1. gaseous Pt(MeCp)Me3⁻, doublet, rearranged, anion of: trimethyl(methylcyclopentadienyl)platinum: ωB97X-D3(BJ) vibrational zero-point energy 5.932 eV
2. AlN(0001), with NH2 on three in four of the top Al atoms and NH3 on the rest, carrying the product of N-H* + Ru(EtCp)2 → N-Ru(EtCp)* + EtCpH, H2 adsorbed, 1.00 nm² cell: r²SCAN+rVV10 (remark: the polar slab has an unscreened field; the precursor's own reaction is doubtful; the reference surface relaxed to a lower form) d(H_ads–N_surf), shortest 2.84 Å, Q_Bader(adsorbate) 0.00 e
3. Mo (110), bare, reaction Ru(tmm)(CO)3 → Ru(tmm)(CO)2* + CO* (Ru(tmm)(CO)3 = tricarbonyl(trimethylenemethane)ruthenium) at a full inhibitor layer of trimethoxy(propyl)silane (bound by Si(nPr)(OMe)3 → SiC5H13O2* + CH2O* + ½ H2; 2.0 per nm²), less one molecule per cell,, 1.54 nm² cell: rev-vdW-DF2//r²SCAN+rVV10 (remark: not checked against measurements; the inhibitors move aside, over an unknown barrier) TS energy relative to separated reactants -4.24 eV, reaction barrier from the adsorbed state 0.63 eV, shift of the transition-state energy by the inhibitor, inhibited less uninhibited surface, each at its best site 0.51 eV, ΔE_rxn (separated reactants → adsorbed products) -4.25 eV
4. substitutional N at the O site in a-InGaZnO with In:Ga:Zn = 2:2:1, at an O site originally bonded to Ga at 1.83 Å, Ga at 1.99 Å, In at 2.14 Å: HSE (remark: a learned potential made the glass; not checked against measurements, and a related check on crystals missed; a single hole may be bound too weakly; one site in one model) defect correlation energy U_eff 0.69 eV
5. H_i in a-In-Ga-O (In:Ga = 1:5), mean over samples: HSE06 (relaxed in HSE06) (remark: a learned potential made the glass; not checked against measurements; the RPA puts such levels lower in energy) (+1/-1) CTL below the CBM (minimum-energy site for each charge, hydridic H only at -1) -0.49 eV, depth of the thermodynamic transition level ε(+1/-1) below the CBM, using the most stable site for each charge -0.31 eV
6. extra H atom at an interstitial site near the amorphous HfO2/amorphous SiO2 interface, 4.0 Å into the amorphous HfO2 from interface 2, bonded to 1 O at charge +1, bonded to 3 Hf at charge -1: HSE (remark: one site in one model; a metastable level; the H stays a proton, with its electrons on the stack's own atoms; not converged with the cell's size; this method missed its lab check; includes rebonding) optical (vertical) transition level ε_opt(0→+1) with respect to the valence band maximum of amorphous HfO2 3.43 eV, Franck-Condon shift in the final state of the 0 → +1 charge transition 1.58 eV, 1D configuration coordinate offset ΔQ, charge states +1/0 7.4 amu^½ Å
7. atomic C adsorbed on Rh(111) precovered with 4.0 N per nm², 1.01 nm² cell: rev-vdW-DF2 (remark: the layer rearranges into a higher form than its reference, and a lower one may exist) shortest C–Rh bond length between adsorbate and surface 1.88 Å
8. hydrogen-passivated Si0.5Ge0.5(100)-(2×1) surface with a single H on every dimer atom, reaction PCl3 → PCl2* + Cl* (opening one of the surface's Si-Ge bonds), 1.22 nm² cell, gas at 10 Pa: transition-state theory on r²SCAN+rVV10 (remark: this method missed its lab check on sticking probabilities; a lower path may exist; one random arrangement of the alloy; with estimated vibrations) log10(A / s⁻¹) for the reaction from the adsorbed state at 250 °C 11.7, log10 of the rate constant from the adsorbed state in s⁻¹ at 250 °C -0.9
9. an isolated pair of neutral Rb atoms, lowest electronic state found, relative to the separate atoms: scalar-relativistic CCSD(T) (remark: not checked against measurements) pair interaction energy at an interatomic distance of 2.2 Å 4.331 eV, pair interaction energy at an interatomic distance of 2.4 Å 2.314 eV, pair interaction energy at an interatomic distance of 2.6 Å 1.220 eV, pair interaction energy at an interatomic distance of 2.8 Å 0.600 eV, pair interaction energy at an interatomic distance of 3 Å 0.221 eV, pair interaction energy at an interatomic distance of 3.25 Å -0.079 eV
10. 4H-SiC [P6_3mc], substitutional P on the Si site (P_Si), on the 2a site with 4 C neighbours at a mean 1.88 Å, with the pure elements as reservoirs: r²SCAN with HSE06 band edges (remark: not checked against measurements) defect formation energy with E_F halfway between the VBM and CBM 0.82 eV, defect charge state q (E_F at midgap) 1 e
11. gas-phase reaction ZrCl4 + N2H4 → Zr(NH2NH)Cl3 + HCl: r²SCAN-D4//ωB97X-D3(BJ) (remark: the same calculation in ωB97M-V missed its lab check on activation energies; the saddle lies below the separated products) activation enthalpy at 298 K relative to the separated reactants on the singlet surface 16.0 kJ mol⁻¹
12. dissociation of Si(CH3)3(OC(CH3)(CHC(CH3)(O)))* into acac* and Si(CH3)3* on the Ir(111) surface, acac: acetylacetonate: harmonic transition-state theory on r²SCAN+rVV10//rev-vdW-DF2 (remark: the same calculation in rev-vdW-DF2 missed its lab check on barriers) log10 k_f(200 °C) in s⁻¹ -1.7, log10 k_f(300 °C) in s⁻¹ 0.8, log10 k_f(400 °C) in s⁻¹ 2.6, common logarithm of the rate constant of the back reaction in s⁻¹ per site, at 300 °C and unit coverages -0.1, log10 of the reaction probability per gas-surface collision at 300 °C 0.0